Formula  Case  Functional  Remark  Site-averaged In 3d CLS in 5-fold oxygen coordination (7 sites, site BE minus mean In BE in the defect-free film) [eV]  ΔE_B(Zn 2p) relative to the Zn average in the defect-free film (mean of 11 sites where the atom is Zn) [eV]  Minimum Zn 2p core-level binding-energy shift over 11 Zn sites (relative to the Zn mean in the defect-free film) [eV]  Shift in Zn 2p core-electron binding energy (ΔCEBE) from the Zn average of the film without defects, maximum of 11 zinc sites [eV]  Zn 2p binding energy shift scatter (1σ, 11 sites where the selected atom is Zn) [eV]
amorphous InGaZnO4 (cooled at 270 K/ps)  metal with a share of the trapped electrons at an O vacancy (charge 0)  r²SCAN ΔSCF  not checked against measurements; a learned potential made the glass; some sites aren't minima in HSE06; some sites include a lasting rearrangement of the glass  -0.17  0.18  -0.38  0.93  0.41